DFT results

[HSE06 hybrid DFT] Mo3Co4Sn2 (space group P-3m1): calculated band gap = 0.0 eV
[r2SCAN+D3(BJ)] GaIn₃Se₃S (space group Cm, monoclinic), (100) in-plane biaxial strain of -2%: calculated band gap = 1.4 eV